Computed values

transition-state theory with Eckart tunneling on PW6B95-D3(BJ)//ωB97X-D3(BJ) gives the metathesis reaction SnH$_2$Cl$_2$ + BH$_3$ → SnH$_3$Cl + BH$_2$Cl in the gas phase (remark: not checked against measurements; overstated, as the saddle lies below the reactants) a common logarithm of the high-pressure limiting rate coefficient in cm³ molecule⁻¹ s⁻¹ at 100 °C of -12.5, a common logarithm of the high-pressure limiting rate coefficient in cm³ molecule⁻¹ s⁻¹ at 200 °C of -12.7, a common logarithm of the high-pressure limiting rate coefficient in cm³ molecule⁻¹ s⁻¹ at 300 °C of -12.7 and a common logarithm of the high-pressure limiting rate coefficient in cm³ molecule⁻¹ s⁻¹ at 400 °C of -12.8.